Simulation summary

Q: What does optB88-vdW//rev-vdW-DF2 give for the reaction IrCl* → Ir* + Cl* on Ir(111) precovered with 7.8 CO per nm² (in-plane cell area 1.03 nm²) (remark: the same calculation in rev-vdW-DF2 missed its lab check on clean surfaces' barriers; the layer rearranges into a higher form than its reference, and a lower one may exist)?
A: The activation barrier relative to the adsorbed reactant is 1.41 eV, the reverse barrier height, Eb,rev, from products at infinite separation on the surface is 0.63 eV and the transition-state energy relative to that on the clean surface, both referenced to the gas phase is 0.96 eV.

Task: estimate the r2SCAN+rVV10//rev-vdW-DF2 result for the decomposition of surface-bound HCHO to surface-bound HCO and hydrogen adatom on Mo(111) (remark: not checked against measurements).
Answer: ΔrE for separately adsorbed species 0.00 eV

Task: estimate the G0W0@r2SCAN + r2SCAN+rVV10 relaxation energies result for Ti at an interstitial site in α-GeTe (R3m) (remark: a lower state may be missing; spin-orbit coupling matters here, and is left out; less sure for a partly filled d or f shell; a charge may not be stable; not converged with the cell's size; not checked against measurements).
Answer: transition level ε(+4/+3) measured from the VBM 0.11 eV

Q: What does r2SCAN+rVV10//rev-vdW-DF2 give for the reaction Ru(cod)(CO)3(g) + 19 O3(g) → Ru(s) + 11 CO2(g) + 6 H2(g) + 19 O2(g) (cod: 1,5-cyclooctadiene) (remark: this method missed its lab check, putting depositions too far uphill)?
A: The reaction energy (electronic) is -71.57 eV, the ΔG at 200 °C with each gas at 1 bar is -82.70 eV, the ΔG at 300 °C with each gas at 1 bar is -84.85 eV and the ΔG at 400 °C with each gas at 1 bar is -86.98 eV.

Task: estimate the RPBE//rev-vdW-DF2 result for SiH3N(CH3)2 adsorbed on Co/Si-terminated CoSi(100) precovered with 1.3 iPr-amd per nm² (1.56 nm² cell, iPr-amd: N,N'-diisopropylacetamidinate) (remark: the same calculation in rev-vdW-DF2 missed its lab check on clean surfaces; it may split as it lands).
Answer: chemisorption or physisorption energy (negative if bound) 0.67 eV

Q: What does LAK with a full core hole on r2SCAN geometries give for an O atom (neighbours In at 2.02 Å (which has 5 O), In at 2.03 Å (6 O), In at 2.06 Å (5 O)) in amorphous form of In2O3 (defect-free quenched configuration #2, spectral broadening 1 eV, measured ZnO peak used as the energy calibration standard) (remark: such values missed their lab check; a learned potential made the glass)?
A: The O K-edge absorption onset at a cross section of 0.25 Mb is 531.41 eV, the center of mass of the O K-edge XAS spectrum between 528 and 548 eV is 538.58 eV, the O K-edge XANES peak energy (peak 1 of 3) is 532.9 eV, the absorption peak position E_peak at the O K edge (peak 2 of 3) is 539.7 eV and the oxygen K-edge NEXAFS peak position (3rd peak out of 3) is 545.4 eV.

Q: What does ωB97M-V//ωB97X-D3(BJ) give for gaseous Cu(acac)(NCMe) (name: (acetonitrile)(acetylacetonato)copper) (remark: the ion is at best metastable)?
A: The nitrogen 2p content of the orbital containing the added electron in the relaxed negative ion is 36 %, the carbon 2p content of the orbital containing the added electron in the relaxed negative ion is 28 %, the carbon 2s content of the orbital containing the added electron in the relaxed negative ion is 12 %, the hydrogen 1s content of the orbital containing the added electron in the relaxed negative ion is 5 %, the weight of the relaxed anion's excess-electron orbital outside the span of the occupied free-atom shells is 12 % and the root-mean-square radius of the excess electron's orbital at the optimized anion geometry is 2.1 Å.

Task: estimate the r2SCAN+rVV10 result for the reaction O-[C3H9Si]* + HfCl4 → O-HfCl3* + [C3H9Si]Cl at a full inhibitor layer of (dimethylamino)trimethylsilane (bound by SiMe3(NMe2) + H* → SiC3H9* + C2H7N; 2.8 per nm²) on Cu2O(100) with 5.6×10¹⁴ cm⁻² bridging OH (copper native oxide model) (A = 1.43 nm² per cell) (remark: not checked against measurements; other bonds change too).
Answer: reaction energy with the products still adsorbed, referenced to the separated reactants 0.97 eV and net reaction energy with reactants and products at infinite separation -0.33 eV

Q: What does r2SCAN+rVV10 give for (Bi, Li) co-doped SrTiO3 perovskite (1 Bi and 1 Li on Sr sites per 8 f.u.) (most favorable arrangement found, cell and ions relaxed, space group P4mm, referred to pseudo-cubic axes a ≤ b ≤ c) (remark: not checked against measurements; the cell is polar, so this may be a frozen ferroelectric's response; omits the quantum motion that keeps real SrTiO3 non-polar; includes local shifts around the defects)?
A: The P_ionic from formal oxidation states is 36.8 μC/cm2.

Task: estimate the r2SCAN on r2SCAN+rVV10 geometries result for Ga substituting for Al at the 180° domain wall on (21-30) in wurtzite AlN (IDB* domain wall, kink-to-kink distance 2½ cells, step carried by the kinks already present, charge state q = 0, planar defect density of 1 per 82 Å² of wall) (remark: not checked against measurements).
Answer: binding energy of the defect to the domain wall, positive for attraction 0.002 eV and abs(E_domain 1 − E_domain 2) of the defect 0.000 eV

Task: estimate the DD-RSH-CAM result for Dy-site Ca in cubic Dy2O3 (substitutional site 8a, coordination number 6 with O ligands, mean bond length at the site 2.28 Å) (remark: a lower state may be missing; a further charge may be stable; this method missed its lab check).
Answer: highest stable defect charge state 2 e and lowest stable charge state q -1 e

Q: What does rev-vdW-DF2 give for *CHNH → *CH + *NH on the Si-terminated (112) facet of tetragonal-phase MoSi2?
A: The breaking C-N bond distance at the TS is 1.83 Å, the absolute value of the transition-state imaginary frequency, frozen slab is 504 1/cm, the net Bader charge of the adsorbate at the transition state is -2.11 e and the change in forward activation energy on including zero-point energy is -0.06 eV.